DFT results

Ti2YS [R3m], on the lattice of Ti2InS by DFT (r2SCAN) (remark: without LO-TO splitting) => top zone-centre optical mode 461 cm-1
S4 Te1 Zn5 [P3m1], uniaxially strained by -3% along [1-100], zero transverse strain by Stillinger-Weber (force field) => strain energy per atom 11.49 meV atom⁻¹, tension-positive uniaxial stress -5.619 GPa
PtPb2 [Fm-3m] by hybrid DFT (HSE06) => volume 25 Å^3/atom
Ge1 H6 Rb2 Si1 [Pm] by DFT (r2SCAN) => conduction-band effective mass 0.66 m_e
Mg3Sn3S4Se2 [P3m1] by PET-OMat-S (machine-learned potential) => elastic constant C44 40.90 GPa, ν (Hill average) 0.271, polycrystalline longitudinal sound velocity 4.761 km s⁻¹, transverse acoustic velocity vT in polycrystalline form 2.668 km s⁻¹, θD from the mean sound velocity 314.3 K
Mg2 S1 Se1 [P-4m2] by PBEsol on HSE06 bands+SOC (remark: doubtful) => hole mobility within the (001) plane at 300 K 17.20 cm2/V·s, μh along c at 300 K 9.099 cm2/V·s, longitudinal hole mobility μh (along the stress, T = 300 K) 9.099 cm2/V·s, μp (⊥ stress, avg., 300 K) 17.20 cm2/V·s
wurtzite ZnO [P63mc], ε_biax = +2.4% in the (10-10) plane by DD-r²SCANH => theoretical direct gap Eg,dir 3.141 eV [experimental value: unstrained ZnO (P63mc): band gap = 3.2 eV (bulk)]
C2 S1 Se1 Zr4 [P-6m2] by DFT (r2SCAN) => phonon-limited basal-plane resistivity at 300 K 13.74 μΩ-cm, e-ph resistivity at 300 K (I ∥ c) 33.26 μΩ-cm, electron-phonon coupling parameter 0.145, electron mean free path at 300 K 20.43 nm
hcp Cd, P = 1.5 GPa by optB86b-vdW => mean density of states in a window of roughly ±0.2 eV centred on EF 0.244 states/eV per atom, mean carrier speed at the Fermi energy 13.19 10⁵ m/s, ħω_p (directional average) 7.953 eV, basal-plane Drude plasma energy ħω_p 7.642 eV, ħω_p,c 8.540 eV, mean ρ0 × λ over crystal directions 12.11 10⁻¹⁶ Ω m²
AuPd [P3m1] by rev-vdW-DF2 => mean density of states in a window of roughly ±0.2 eV centred on EF 1.068 states/eV per atom, mean carrier speed at the Fermi energy 3.216 10⁵ m/s
Ca4PAsBr2 [P2/m] by hybrid DFT (HSE06) => theoretical direct gap Eg,dir 2.242 eV
Al1 H1 Se1 [P1], keeping the GaSeH lattice by HSE06+D3(BJ) => theoretical band gap 2.5 eV
Ag1 Au1 Sr1 [P-1] by hybrid DFT (HSE06) => mean density of states in a window of roughly ±0.4 eV centred on EF 0.312 states/eV per atom
In1 Ir2 Si1 Sr2 [P4mm] by rev-vdW-DF2 => mean density of states in a window of roughly ±0.2 eV centred on EF 0.482 states/eV per atom
At3 Ba4 H4 I1 [I4mm] by DFT-PBEsol => lowest Γ-point phonon frequency excluding acoustic modes (imaginary reported as negative) 48.68 cm-1, mean clamped-ion dielectric constant 5.269, n∞ (orientational average) 2.296, birefringence (ne − no) 0.023
LiYCl4 [C2/m] by vdW-DF-cx => theoretical direct gap Eg,dir 3.616 eV
Al1 Pd2 Y1 [P63/mmc], P = 6 GPa by PET-OMAD-S (machine-learned potential) => volume 17 Å^3/atom
Br1 Cl2 H1 Rb4 [P2/m], keeping the Cs4HCl2Br lattice by DFT-PBEsol (remark: without LO-TO splitting) => top zone-centre optical mode 337 cm-1
WIn2PO8 [Cmmm] by DFT (r2SCAN) => lowest Γ-point phonon frequency excluding acoustic modes (imaginary reported as negative) 60.83 cm-1
Hf1 O2 [Pa-3] by DFT-PBEsol (remark: without LO-TO splitting) => top zone-centre optical mode 686 cm-1 [experimental value: Hf1 O2 (monoclinic, P21/c): highest zone-centre phonon = 774 cm⁻¹ (highest Raman-active mode, Raman spectroscopy)]
Be1 F1 H1 [I212121], ε_biax = -2% in the (100) plane by DFT-PBEsol => strain energy per atom 1.666 meV atom⁻¹, avg. in-plane stress (+ = tension) -1.308 GPa
TaNi6Sn [P4/mmm] by WC => mean density of states in a window of roughly ±0.2 eV centred on EF 0.563 states/eV per atom
Al4 As3 In1 N1 P1 [Cm], keeping the Al4GaNPAs3 lattice by r²SCAN+SOC => theoretical band gap 1.3 eV
Mo1 Ta2 Zn1 [P4/mmm] by DFT-PBEsol => mean density of states in a window of roughly ±0.2 eV centred on EF 0.395 states/eV per atom, VRH shear modulus G 91.83 GPa, Young's modulus (Voigt–Reuss–Hill average) 239.5 GPa, elastic constant C11 332.7 GPa, elastic constant C12 153.3 GPa, elastic constant C13 149.4 GPa